formula & system & theory & vertical rise Δz of N at 7.93 fs [Å] & vertical rise Δz of N at 18.96 fs [Å] & vertical rise Δz of N at 34.93 fs [Å] & vertical rise Δz of N at 54.58 fs [Å] & vertical rise Δz of N at 82.65 fs [Å] \\
\hline
clean Cu(111) + 1.5 N/nm² & recoil ejection of N from the surface, 0.66 nm² slab at 0 K, outermost N with 3 bonds to substrate Cu, launched at 3.786 eV along the outward normal, single run & r²SCAN molecular dynamics & 0.53 & 1.05 & 1.55 & 2.00 & 2.51 \\